GW (G0W0 from r²SCAN) predicts that the magnesium zinc phosphide Mg2ZnP2 (P3m1, no. 156) (start: r²SCAN) has a calculated band gap of 1.88 eV.